Simulation summary

Q: What does optB88-vdW//rev-vdW-DF2 give for the elementary step MoOF₄* → MoOF₃* + F* on NH-covered Mo(110) with 10.7 preadsorbed NH per nm² (supercell area of 1.12 nm²) (remark: the same calculation in rev-vdW-DF2 missed its lab check on clean surfaces' barriers; the barrier may be too high, as the path starts above the reactants' lowest state; the layer rearranges into a higher form than its reference, and a lower one may exist)?
A: The activation barrier from the adsorbed reactant is 0.66 eV, the energy of the transition state relative to the gas-phase reactant is -1.95 eV and the energy of the transition state less that on the clean surface, both relative to the gas is 1.58 eV.

Q: What does DD-PBE0 on HSE06 geometries give for a Ru interstitial defect in α-alumina (charge +1, spin 1/2, about Ci symmetry, nucleus: Ru with 6 O at 2.08 to 2.23 Å and 2 Al at 2.23 to 2.24 Å, part of the defect and with the most spin)?
A: The net spin on the atom (in its Voronoi cell) is 0.778 electrons.

Task: estimate the one-shot HSE06 on r²SCAN+rVV10 orbitals and geometries result for an isolated slab with 8 metal-atom layers built from bulk ferroelectric Pca21 ZrO₂ in the (101) orientation (polar axis [001], H₂O-covered surfaces (1 H₂O/37 Å² each)) (remark: not checked against measurements; it may have no barrier to the lower form; sensitive to the arrangement of H; only metastable; the k-mesh can miss a band edge).
Answer: electron affinity (polarization's negative face) 3.50 eV

Q: What does PBEsol on HSE06 geometries give for La-site Sn in A-type lanthanum oxide (charge -2, spin 1/2, about C1 symmetry, nucleus: O with 5 La at 2.39 to 2.88 Å, 3.38 Å from the atom with the most spin) (remark: this charge is never the stable one)?
A: The isotropic ¹⁷O hyperfine coupling a is -6.56 MHz, the axial ¹⁷O hyperfine coupling b (A∥ = a + 2b) is -2.35 MHz, the quadrupole coupling eQVzz/h of ¹⁷O is 1.32 MHz and the net spin on the atom (in its Voronoi cell) is 0.022 electrons.

Task: estimate the r²SCAN result for the vacancy–S complex (v_C–S_C) in 4H-silicon carbide (4H polytype, charge 0, C1 symmetry, atom: the defect's S, with 4 Si as neighbours) (remark: the structure may be metastable in r2SCAN).
Answer: on-site force constant (stiffest axis, with all other atoms held) 20.8 eV/Å², on-site force constant (middle axis, with all other atoms held) 19.5 eV/Å² and on-site force constant (softest axis, with all other atoms held) 11.9 eV/Å²

Q: What does HSE06 give for a Si vacancy near the interface of SiO2 on Si0.75Ge0.25(001) strained to Si (7.8 Å into the Si0.75Ge0.25 from interface 1, at a site bonded to 1 Ge + 3 Si) (remark: one site in one model; this method missed its lab check)?
A: The transition level above valence band of amorphous SiO2 (-1/-2) is 4.43 eV and the transition level below conduction band of amorphous SiO2 (-1/-2) is 3.04 eV.

Task: estimate the r²SCAN+rVV10 result for antipolar orthorhombic (Pbca) ZrO2 with In on 6.25% of the cation sites and compensating vacancies on 1.56% of the O sites (clamped to the polar phase's (111) plane at +2% biaxial strain, in its own lowest orientation, one quasi-random Zr30In2O63 cell).
Answer: volume per cation site 34.67 Å³ and mean in-plane stress (positive if tensile) 7.5 GPa

Task: estimate the HSE06 result for Ge-site Fe in rutile germanium dioxide (charge -1, spin 5/2, about D2h symmetry, nucleus: O with 2 Ge at 1.84 to 1.85 Å and 1 Fe at 1.96 Å, 1.96 Å from the atom with the most spin, mean of 4 alike) (remark: the sign means little, as η is near 1).
Answer: quadrupole coupling eQVzz/h of ¹⁷O 6.39 MHz and field-gradient asymmetry η 0.92

Task: estimate the HSE06 ΔSCF on r²SCAN geometries result for a metal with a share of the trapped electrons at an O vacancy holding one H (charge -1; with two electrons trapped on metals) in amorphous indium-zinc oxide (2:1 In:Zn) (remark: not checked against measurements; a learned potential made the glass; without the cell's charged background, about 0.2 eV higher per unit of positive charge; most sites may ionize in a larger cell; some sites aren't minima in HSE06; some sites include a lasting rearrangement of the glass; most sites are probably less stable than at charge +1).
Answer: core-level Zn 2p binding-energy shift (relative to its element's mean in the defect-free film, mean over 5 sites where that is Zn) -0.18 eV, core-level Zn 2p binding-energy shift (relative to its element's mean in the defect-free film, lowest of 5 sites where that is Zn) -0.53 eV and core-level Zn 2p binding-energy shift (relative to its element's mean in the defect-free film, highest of 5 sites where that is Zn) 0.24 eV

Q: What does GGA-PBEsol give for the band of the antisymmetric Ge-H stretch of GeH3 bonded to Ge (2 modes per cell) at the reacting site after the step Ge2H6(g) → Ge2H5* + H* (at the two atoms of one dimer (bare Si and bare Ge)) on Si(001)-(2×1):H surface (termination intact outside the sites involved) (2.4 nm² surface cell) (remark: the product may have lower forms)?
A: The mean length of the stretching bonds is 1.536 Å.

Q: What does LDA + Kubo-Greenwood on PBEsol geometries give for amorphous Ti₄₅Si₃₀C₂₅ (a-Ti₄₅Si₃₀C₂₅) (static configuration from a melt quench) (remark: the same calculation in r2SCAN missed its lab check on glasses; some light atoms bonded to each other; a learned potential made the glass)?
A: The residual resistivity is 200 μΩ cm.

Task: estimate the ωB97M-V/SMD//B3LYP-D4 result for the aqueous cleavage of the Ge-O bond of Ge(OH)3-OH by HF with H3O⁺ (3 further explicit waters, etchant at 1 mol/L, its parts already together, an alternative to the lowest path found, associative path) (remark: this method missed its lab check).
Answer: Gibbs energy barrier at 25 °C (largest rise from the reactants or any minimum reached first) 35.8 kJ/mol

Task: estimate the r²SCAN result for vacancy-assisted Sn migration in tantalum nitride (#189) (substitutional on the Ta site, paired with V_Ta).
Answer: Bader charge of Sn (at the transition state) 0.45 e, magnetic moment of Sn (at the transition state) 0 μB, relaxation volume (at the transition state) 4.4 Å³, shortest Sn-N distance (at the transition state) 2.14 Å and shortest Sn-Ta distance (at the transition state) 2.64 Å

Task: estimate the optB88-vdW//rev-vdW-DF2 result for the reaction Si2Cl6* → SiCl2SiCl3* + Cl* on Si-terminated Mo3Si(110) precovered with 5.9 Br per nm² (1.35 nm² cell) (remark: the same calculation in rev-vdW-DF2 missed its lab check on clean surfaces' barriers; DFT didn't follow the whole path).
Answer: activation barrier from the adsorbed reactant 1.23 eV and energy of the transition state relative to the gas-phase reactant 0.64 eV

Task: estimate the GGA-PBEsol result for Cu diffusion along the Σ11 [1-10] symmetric tilt boundary with a (332) boundary plane in fcc Al (remark: the same calculation in r2SCAN missed its lab check; may depend on the cell's width).
Answer: activation energy in the easiest direction minus the bulk's -0.76 eV and activation energy in the easiest direction minus the bulk's, plus the segregation energy -1.26 eV

Task: estimate the result of a mean-field microkinetic model on r²SCAN+rVV10//rev-vdW-DF2 (worse than guessing on published processes) for the thermal ALD cycle Ir(acac)(CO)₂ / purge / SiH₄ / purge for Ir on Ir(100) (doses: 10 Pa for 2 s then 100 Pa for 10 s, with 5 s purges, acac: acetylacetonate) (remark: this model missed its lab check; the model has no sink for the precursor's carbon, so any that stays limits growth; no growth of Ir, with solid Si favoured; that may be false, as this functional puts deposition too far uphill).
Answer: net Ir growth per cycle (100 °C) 0.00 atoms/nm², net Ir growth per cycle (200 °C) 0.00 atoms/nm², net Ir growth per cycle (300 °C) 0.00 atoms/nm² and net Ir growth per cycle (400 °C) 0.00 atoms/nm²

Q: What does r²SCAN on r²SCAN+rVV10 geometries give for a surface Hf atom (bonded to 6 O, and to F of the adsorbate; 1.1 Å below the adsorbate-free surface's top heavy atom; Hf-O 1.92 to 2.62 Å, Hf-adsorbate F 2.31 Å) beside reacted hexafluorobutadiene (split into C4F4 (on Hf and O) and 2 × F (on Hf)) on clean (001)-oriented monoclinic HfO₂ surface (adsorption density 0.95 nm⁻²) (remark: the surface is metastable, as it has a lower form; other products may be lower)?
A: The Bader charge of Hf (ground state) is 2.60 e and the Bader charge of Hf (with the core hole, counting its charge) is 2.75 e.

Task: estimate the r²SCAN result for an O atom (bonded to 2 In and 2 Ga; to 1 In and 2 Ga without the defect; 3.64 Å from the defect) at interstitial H (charge -1; as a hydroxyl; nearest metals Ga at 2.4 Å, In at 2.7 Å, In at 2.8 Å, Ga at 2.8 Å and In at 3.0 Å) in amorphous indium-gallium oxide (2:1 In:Ga) (remark: such values missed their lab check; a learned potential made the glass; it may ionize in a larger cell; metals trap two of the electrons, and in HSE06 such forms are almost never as stable as charge +1).
Answer: quadrupole coupling C_Q of ¹⁷O 3.69 MHz and field-gradient asymmetry η 0.48

Q: What does r²SCAN+rVV10 give for the etch step (*Ge)2Ge(OH)2 + H2O(g) + NH3(g) → (*Ge)Ge(OH)3 + *GeH + NH3(g) (H2O breaking the Ge-Ge back bond, with NH3 as the proton's relay; once the site has reacted with 1 H2O) on Ge(111):H (1 H per top Ge) (cell area 1.25 nm²) (remark: not checked against measurements)?
A: The co-adsorption energy of both molecules before reaction (negative if bound) is -0.98 eV, the reaction energy (from the separated reactants to the separated products) is 0.19 eV, the reaction energy (from the separated reactants to the adsorbed products, before desorption) is -0.01 eV and the desorption energy of the gaseous product is 0.20 eV.

Task: estimate the HSE06 result for Y-site Zn in bixbyite yttrium oxide (charge 0, spin 1/2, on the Y site with 6 O at a mean 2.28 Å, about C1 symmetry, nucleus: Y with 6 O at 2.22 to 2.33 Å, 2.33 Å from the atom with the most spin) (remark: a lower, rearranged state exists; the isotropic part lacks core polarization).
Answer: principal ⁸⁹Y hyperfine value (smallest in size) 5.88 MHz, principal ⁸⁹Y hyperfine value (middle in size) 6.16 MHz and principal ⁸⁹Y hyperfine value (largest in size) 6.38 MHz

Task: estimate the HSE06-D3(BJ)//r²SCAN+rVV10 result for the reaction NH3(g) → NH2* + H* (dissociative adsorption; NH2 goes to the B atom and H to the N atom) at two bonded surface atoms (bare B and bare N) on clean GaN(10-10) surface (1.32 nm² supercell) (remark: r2SCAN+rVV10 missed its lab check on barriers; a higher saddle may lie on the way; the adsorbed state is at another site).
Answer: activation barrier (from the adsorbed state) 1.76 eV

Q: What does GGA-PBEsol give for a kink in the [1-10]-oriented step on the (110) surface of copper (#225) (for the copper atom having 8 neighbors in a 3.03 Å radius, on the unreconstructed high-index (10 11 -2) face with one kink every 10.1 Å and 9.4 Å wide terraces)?
A: The outward displacement from the bulk site (normal to the vicinal surface) is -0.04 Å, the mean change in its bond lengths from the bulk is -1.0 % and the centre of its occupied d states (relative to the Fermi level) is -2.48 eV.

Task: estimate the PBEsol ΔSCF on r²SCAN+rVV10 geometries result for a C atom (in C12H33HfN4; bonded to 2 H, N and C; one of 4 alike) of reacted Hf(NEtMe)4 (turned into C12H33HfN4 (with H from the slab, on Ga and O)) on a-InGaZnO₄ (6.9 OH/nm²) (adsorption density 0.43 nm⁻²) (remark: not checked against measurements; one small patch, and a learned potential made the glass; the surface is metastable, as it has a lower form; other products may be lower).
Answer: core-level C 1s binding-energy shift (relative to C bonded to 2 H, N and C in gaseous Hf(NEtMe)4) -0.53 eV

Q: What does RPBE on rescaled PBEsol geometries give for a free-standing [110] NW (diameter 0.61 nm) of nickel (#225) (7 atoms/cell, 300 K, I ∥ wire axis) (remark: not checked against measurements)?
A: The ballistic conductance (Fermi level shifted by -0.2 eV) is 7.03 G₀, the ballistic conductance (Fermi level shifted by -0.1 eV) is 7.05 G₀, the ballistic conductance (Fermi level shifted by +0.1 eV) is 7.91 G₀ and the ballistic conductance (Fermi level shifted by +0.2 eV) is 6.67 G₀.

Task: estimate the PBE0-D3(BJ)//ωB97X-D3(BJ) result for the pre-reactive complex for gas-phase ligand exchange between SiH₂ClCH₃ and Al(CH₃)₃ to form SiH₂(CH₃)₂ and Al(CH₃)₂Cl (S = 0) (remark: not checked against measurements).
Answer: enthalpy at 298 K relative to the separated reactants -30.6 kJ/mol

Task: estimate the HSE06 ΔSCF on r²SCAN geometries result for the Se–O complex (Se_S–O_S) in 2H-molybdenum disulfide (#194) (2H polytype, at the measured lattice, charge 0, atom: Mo with 1 O at 2.06 Å, 4 S at 2.39 to 2.41 Å and 1 Se at 2.52 Å, 2.1 Å from the defect) (remark: such values missed their lab check, which had only other elements).
Answer: core-level Mo 3d binding-energy shift (relative to the perfect crystal) 0.18 eV

Task: estimate the r²SCAN+rVV10//rev-vdW-DF2 result for the reaction Cu(vtms)* → Cu* + vtms* on Al/Cu-terminated θ-CuAl2(101) (vtms: vinyltrimethylsilane, SiC5H12) (remark: this method puts whole depositions too far uphill).
Answer: reaction energy (each species adsorbed separately) 0.06 eV

Q: What does RPBE on rescaled r²SCAN geometries give for S at a vacancy trap on the Zr sublattice of zirconium disilicide (#63) (S coordinated by 2 Si + 5 Zr, Si host atoms displaced from ideal positions, incl. vacancy formation energy, references: gaseous S₂ for S, pure Zr for the removed atom) (remark: not checked against measurements)?
A: The solution energy (without zero-point energy) is 3.90 eV and the solution energy (with zero-point energy from r2SCAN) is 3.92 eV.

Q: What does RPBE//r²SCAN+rVV10 give for the reaction Fe* + 3 F* + 3 Hacac(g) → Fe vacancy + Fe(acac)3(g) + 3 HF(g) at a top Fe atom (originally bonded to 5 F) on five-coordinate site of FeF₃(01-12) (1.33 nm² supercell) (remark: r2SCAN+rVV10 missed its lab check on which materials etch; another spin state is close in energy)?
A: The overall reaction energy per atom removed is 2.38 eV.

Task: estimate the r²SCAN result for a Ga atom (bonded to 4 O; 3.51 Å from the defect) at an O vacancy (charge +2; the missing O was bonded to 4 Ga; nearest metals Ga at 2.0 Å, Ga at 2.1 Å, Ga at 2.5 Å, Ga at 2.7 Å and Ga at 3.1 Å) in a-Ga₂O₃ (remark: such values missed their lab check; a learned potential made the glass).
Answer: quadrupole coupling C_Q of ⁷¹Ga -15.8 MHz and field-gradient asymmetry η 0.70

Task: estimate the r²SCAN (VASP) result for Br substituting for Se at the I2 intrinsic stacking fault on (0001) in cadmium selenide (#186) (+1 charge state, referenced to the corresponding bulk site on the energetically favored side of the polar fault) (remark: not checked against measurements; uncertain by about 0.01 eV from the potential step across the fault).
Answer: site energy (0.4 Å from the fault's middle towards the anion face, in cubic stacking) 0.025 eV, site energy (3.1 Å from the fault's middle towards the cation face, in cubic stacking) 0.050 eV, site energy (4.0 Å from the fault's middle towards the anion face, in hexagonal stacking) 0.003 eV and site energy (11.1 Å from the fault's middle towards the anion face, in hexagonal stacking) 0.000 eV

Q: What does r²SCAN ΔSCF on HSE06 geometries give for a Hf atom (bonded to 7 O at 2.03 to 2.57 Å; 3.7 Å from the defect's centre; 1.0 Å into the orthorhombic Hf0.5Zr0.5O2 from the interface) at an O vacancy with added 2 H (charge +4; 0.7 Å into the amorphous SiO2 from the interface) in a stack of orthorhombic Hf0.5Zr0.5O2(100) on amorphous SiO2 (remark: atoms' shifts narrowly missed their lab check; one small model of the interface; the alloy is an ordered stand-in; the passivant doesn't stay bonded at the defect; the frozen core made Hf's shifts 21% too large in test molecules)?
A: The core-level Hf 4f binding-energy shift (relative to the mean line inside the orthorhombic Hf0.5Zr0.5O2 without the defect) is 1.64 eV.